First-principles data

Sr2AlNbO6 (Fm-3m) by GGA-PBEsol → energy of formation -3.15 eV per atom
orthorhombic Pt3Au (Cmmm) by r²SCAN-L → energy of formation 0.04 eV per atom
tetragonal AgNaIn2Te4 (I-4) by r²SCAN → energy of formation -0.55 eV per atom
monoclinic AlAsS2 (P2/c) by HSE06 (remark: doubtful: it includes the strain energy of another functional's geometry) → energy of formation -0.54 eV per atom
trigonal Ca3Cu2Zn2P4 (P-3m1) by PET-OMAD-S (machine-learned potential) → energy of formation -0.82 eV per atom
orthorhombic Ba2SrTi3O9 (Amm2) by GGA-PBEsol → energy of formation -3.24 eV per atom
trigonal ZrNb2Si2C5 (P3m1) by WC (remark: doubtful: it includes the strain energy of another functional's geometry) → energy of formation 0.05 eV per atom
rhombohedral Y3O2 (R-3m) by LDA → energy of formation -2.60 eV per atom
tetragonal AgGa5 (I4/mcm) by GGA-PBEsol → energy of formation 0.02 eV per atom
trigonal Mg4Zn4S7Se (P3m1) by MACE-MPA-0 (machine-learned potential) → energy of formation -1.07 eV per atom
monoclinic AgCd2GaSe4 (Pm) by LDA → energy of formation -0.34 eV per atom
rhombohedral ZrV3O6 (R-3) by GGA-PBEsol → energy of formation -2.67 eV per atom
hexagonal MgY2SnO6 (P-6m2) by r²SCAN → energy of formation -3.04 eV per atom
Ag4NiIn3 (P2/m) by r²SCAN (remark: doubtful: it includes the strain energy of another functional's geometry) → energy of formation 0.02 eV per atom
Y2PtPd3 (R-3m) by GGA-PBEsol → energy of formation -0.90 eV per atom
tetragonal BaMgSbH (P4/nmm) by PBEsol+D3 → energy of formation -0.85 eV per atom